Computed values

Q: What does MACE-MPA-0 (machine-learned potential) give for Ba1 H1 N1 Sr1 (Cm)?
A: The bulk elastic modulus is 42 GPa.

Task: estimate the PET-MAD-S 1.6 (machine-learned potential) result for Bi1 Ca1 Cu1 (F4̄3m).
Answer: bulk elastic modulus 49 GPa

Q: What does EAM (force field) give for Pd3Au2Mg (Cmmm) (remark: doubtful: it relaxed to a cell whose proportions differ from the given one's by over 8%)?
A: The bulk elastic modulus is 137 GPa.

Task: estimate the PBEsol result for Pt3 Si1 Zn2 (R3̄m).
Answer: bulk elastic modulus 186 GPa

Q: What does PBEsol give for Fe2 Ni3 Pt5 (P4/mmm)?
A: The bulk elastic modulus is 238 GPa.

Q: What does SevenNet-l3i5 (machine-learned potential) give for ordered Zr₁.₅Ti₀.₅B (Cm)?
A: The bulk elastic modulus is 123 GPa.

Q: What does PBEsol give for ordered Ba₀.₅Sr₁.₅CuAsO (Pm)?
A: The bulk elastic modulus is 60 GPa.

Q: What does PBEsol give for ordered Al₀.₇₅Ga₀.₂₅Sb₀.₇₅As₀.₂₅ (R3m)?
A: The bulk elastic modulus is 57 GPa.

Task: estimate the MACE-MPA-0 (machine-learned potential) result for Co5 Ta5 Ti1 W1 (Cm) (remark: not the ground state; doubtful: it relaxed to a cell whose proportions differ from the given one's by over 8%).
Answer: bulk elastic modulus 217 GPa

Q: What does PET-OMat-S (machine-learned potential) give for K1 Te4 Y1 (P4/nbm)?
A: The bulk elastic modulus is 26 GPa.

Q: What does PBEsol give for Sc4AgCu2Ga (R-3m)?
A: The bulk elastic modulus is 94 GPa.

Task: estimate the PET-OMat-S (machine-learned potential) result for ordered In₀.₁₂₅Ga₀.₆₂₅Al₀.₂₅P₀.₂₅As₀.₇₅ (Fmm2).
Answer: bulk elastic modulus 63 GPa

Q: What does PET-OMat-S (machine-learned potential) give for LaYSc2Zn2In2 (P-4m2)?
A: The bulk elastic modulus is 57 GPa.

Task: estimate the PET-OMAD-S (machine-learned potential) result for Ba2 Rh1 (P3̄m1).
Answer: bulk elastic modulus 17 GPa

Q: What does MACE-MPA-0 (machine-learned potential) give for Ag4 In2 Zn1 (C2/m)?
A: The bulk elastic modulus is 59 GPa.

Q: What does PBEsol give for Fe5 Pd1 Pt4 (P4/mmm)?
A: The bulk elastic modulus is 226 GPa.